Computed values

Ca₂Ni₃O₈ in C2/m was studied in r2SCAN meta-GGA, where its Debye velocity vD equals 4.11 km/s, its fastest elastic wave speed in any crystal direction equals 7.75 km/s, its slowest speed of sound in any crystal direction equals 2.59 km/s, its polycrystalline specific acoustic impedance ρv_L equals 31.8 MRayl and its amorphous limit of the lattice thermal conductivity at 300 K from the Cahill model equals 1.29 W/mK.